a free-standing (110) film of 4 cation layers cut from rutile (P42/mnm) TiO2, 2×1 cell, with 2 HF taken up on each face per 38 Å² cell by r2SCAN+rVV10 (remark: not checked against measurements) → average cation–F bond length for surface F coordinated to 1 cation 1.83 Å, mean QTAIM charge of surface fluorine bonded to 1 cation -0.67 e, avg. bond length of surface F (CN = 2) 1.99 Å, average Bader charge of surface F_2c -0.72 e, avg. bond length of surface O (CN = 2) 1.83 Å, average Bader charge of surface O_2c -1.03 e
a-SiO2 (4.1 OH/nm²), Si atom (in C3H9OSi; bonded to O and 2 C, and to O of the surface) of the adsorbed product of the step O-H* + SiMe3(OMe) → O-SiMe2(OMe)* + CH4, adsorbed at a surface density of 0.69 × 10¹⁴ per cm² by HSE06 ΔSCF on r2SCAN+rVV10 geometries (remark: its lab check passed, but had no case like this; one small patch, and a learned potential made the glass; the surface is metastable, as it has a lower form; the product may have lower forms) → Si 2p3/2 binding energy (referenced to the vacuum level of the adsorbate-free surface, calibrated to one measured line) 107.40 eV, Si 2p3/2 core-level shift with respect to the substrate line -1.51 eV
organosilicate glass (SiCOH) with one methyl group to three Si (modelled as Si30C10O55H30), reaction Si-O + NH3 → Si-NH2 + H-O of one molecule with one Si-O bond, at one 1.62 Å bond picked for a low transition state, with the attacked Si bonded to 4 O, and the leaving O to 2 Si at an angle of 122° to the bond by r2SCAN+rVV10 (remark: barely checked against measurements; the glass is a bond-switching model; probably about 0.2 eV too low, to judge by coupled cluster on molecules; the starting state may be no true minimum) → ETS − E(lowest state of the molecule beside the bond) 1.14 eV
solution-phase equilibrium C2H3O2⁻ + [Ca(H2O)9]²⁺ ⇌ [Ca(C2H3O2)(H2O)6]⁺ + 3 H2O (solvent: water), ligand, in any protonation state: acetate by r2SCAN-D4/SMD//B3LYP-D4 with no outer waters (remark: the same calculation in ωB97M-V/SMD missed its lab check; the method's mean absolute error on like measurements is 8.8 log units) → common logarithm of the equilibrium binding constant at 25 °C 8.3
adsorbate-free Mo(110) against model SiOCH (methylated a-SiO2, 2.8 Si-bound CH3 and 1.4 OH per square nanometre), initial uptake of bis(ethylcyclopentadienyl)ruthenium after the inhibitor acetylacetone (enol) (100 Pa; a full layer wherever it stays), precursor pressure of 10 Pa by transition-state theory on rev-vdW-DF2//r2SCAN+rVV10 (no better than guessing on published processes) (remark: this method missed its lab check on sticking probabilities; first steps on ideal surfaces, not a film's selectivity; one patch of a glass that a learned potential made; the slab may have a lower form; this approach missed its lab check on selectivity; uptake on Mo(110) may be too high; uptake on SiOCH may be too high) → log10 of the relative uptake rate on Mo(110) versus SiOCH at 250 °C -6.0, log10 of the relative uptake rate on Mo(110) versus SiOCH at 350 °C -5.7
tetragonal (P42/nmc) ZrO2 with Ga on 12.5% of the cation sites and compensating vacancies on 3.12% of the O sites, clamped to the polar phase's (111) plane at +2% biaxial strain, in its own lowest orientation, one quasi-random Zr28Ga4O62 cell by LDA (remark: not checked against measurements; the tetragonal cell is distorted, and is tetragonal only on average) → tr(ε∞)/3 5.32
the reaction SiH3Cl* → SiH3* + Cl* on Mo(110) by harmonic transition-state theory on optB88-vdW//rev-vdW-DF2 (remark: the same calculation in rev-vdW-DF2 missed its lab check on barriers; it probably has a faster way to split; the saddle is mainly another motion than the bond's breaking) → log10 k_fwd (s⁻¹) at 200 °C 8.7, log10 k_fwd (s⁻¹) at 300 °C 9.3, log10 k_fwd (s⁻¹) at 400 °C 9.8, log10 of the backward rate constant in site⁻¹ s⁻¹ at 300 °C and unit coverages 0.7, reactive sticking coefficient at 300 °C (log10) 0.0
gaseous SrMe⁻, singlet, anion of: methylstrontium by ωB97X-D3(BJ) → Sr-C internuclear distance 2.575 Å
InGaZnO4 in a low-density amorphous state at 5.24 g/cm³, O atom (bonded to 1 In and 2 Ga; 3.89 Å from the defect) at an O vacancy (charge 0; the missing O was bonded to 2 In and 1 Zn; nearest metals In at 1.8 Å, Zn at 2.1 Å, In at 2.5 Å, Ga at 3.1 Å and Ga at 3.6 Å) by r2SCAN (remark: such values missed their lab check; a learned potential made the glass; the sign means little, as η is near 1) → C_Q(¹⁷O) -5.42 MHz, η (EFG) 0.95
electron-induced dipolar dissociation (DD) of an isolated PS molecule into P⁺ and S⁻ by CCSD(T)//ωB97X-D3(BJ) (remark: not checked against measurements) → thermochemical threshold at 0 K 12.79 eV
substrate-free ZrO2 film 12 cation layers thick, cut parallel to the (011) plane of the monoclinic P21/c crystal, adsorbate-free by one-shot HSE06 on r2SCAN+rVV10 orbitals and geometries (remark: this method missed its lab check; the k-mesh can miss a band edge) → depth of the bulk valence band maximum below the average of the two surface vacuum levels 7.01 eV
magnesium substituting for aluminum at the 180-degree domain wall on (10-10) in wurtzite AlN, IDB* in the zigzag orientation, +4% equibiaxial strain transverse to the polarization, -1 charge state, 94 Å² of boundary per defect, propagation restricted to a planar wall by HSE06 on r2SCAN+rVV10 geometries (remark: not checked against measurements; uncorrected for its images' field, which can attract the wall) → barrier to the wall stepping through the defect in the more favourable direction 1.837 eV, energy barrier for the domain wall to step through the defect in the harder direction 2.045 eV, overall activation energy for the domain wall to cross the defect, easier direction 2.123 eV, overall energy barrier for the domain wall to pass the defect, harder direction 2.131 eV